[r2SCAN+rVV10] BaScSb₂ in P2₁/c, monoclinic, (210) face: work function = 3.90 eV
[r2SCAN] A15 Mo₃Ge in Pm-3n, cubic, (100) face: work function = 4.34 eV
[r2SCAN] LiSiC in P-3m1, (0001) surface: work function = 2.80 eV
[r2SCAN] Pt₂Ga₃ in P-3m1, trigonal, (11-20) face: work function = 4.87 eV
[r2SCAN] HfSiAs in P4/nmm, tetragonal, (001) face: work function = 5.12 eV
[r2SCAN] PdTl in P6₃/mmc, hexagonal, (10-10) face: work function = 3.79 eV
[PBEsol] TiTaRe2 in R-3m, (0001) surface: work function = 4.07 eV
[r2SCAN+rVV10] Pt₂Hg in P-3m1, trigonal, (01-11) face: work function = 5.06 eV
[r2SCAN] Nb₃VB₈ in P6/mmm, hexagonal, (10-14) face: work function = 4.40 eV
[PBEsol] Sc₃C₄ in I4/m, tetragonal, (110) face: work function = 3.14 eV
[r2SCAN] TiTa₄N₆ in P6₃22, hexagonal, (21-30) face: work function = 4.04 eV
[r2SCAN] Cs3Ag in Cmcm, (110) surface: work function = 1.95 eV